r2SCAN predicts that ordered BaSi0.75Ge0.25O3 in #1 (remark: doubtful: it includes the strain energy of another functional's geometry) has a formation energy of -3.08 eV/atom. LDA predicts that ordered RbBSe2.25S0.75 in #1 has a formation energy of -0.63 eV/atom.